PBEsol gives CoMnB2P2 (space group Pm) a mean distance d_avg of the 3 nearest atoms from the Co site of 2.086 Å.